Computed values

## FeGeSi30 [P1]
r2SCAN meta-GGA results
bulk over shear modulus: 1.51
longitudinal sound speed: 8.48 km/s
transverse sound speed: 5.03 km/s
mean sound speed: 5.57 km/s
Debye temperature: 610 K
minimum lattice thermal conductivity: 1.4 W/(m K)

## tetragonal barium palladium indium germanide BaPdIn2Ge [I4mm]
r2SCAN meta-GGA results
elastic constant (C11): 95.8 GPa
elastic constant (C12): 32.0 GPa
elastic constant (C13): 50.5 GPa
elastic constant (C33): 102 GPa
elastic constant (C44): 31.5 GPa
elastic constant (C66): 30.2 GPa

## trigonal erbium hydride ErH3 [P-3c1]
r2SCAN meta-GGA results
energy of formation: -0.73 eV/atom

## orthorhombic Yb-Pt compound YbPt [Pnma]
r2SCAN meta-GGA results
resistivity times mean free path along worst axis: 33.8 ×10⁻¹⁶ Ω m²

## monoclinic potassium thorium selenide K4ThSe4 [C2/m]
r²SCAN+rVV10 shifted to the HSE06 gap results
refractive index at 589 nm (at 29° from a): 2.05
refractive index at 589 nm (along b): 2.14
refractive index at 589 nm (at 60° from c): 2.17

## monoclinic Y2K2TeS6 [C2/m]
r²SCAN+rVV10 results
electron mass (along b): 0.98 m_e
electron mass (normal to the bc plane): 2.7 m_e
electron mass (along c): 6.3 m_e

## monoclinic Ba-Sr-Ca compound Ba3Sr6Ca2 [C2/m]
r2SCAN meta-GGA results
net moment: 0.00 μB/atom

## monoclinic ReCu3Cl2F6 [C2/m]
r²SCAN+rVV10 results
calculated band gap with spin-orbit coupling: 0.00 eV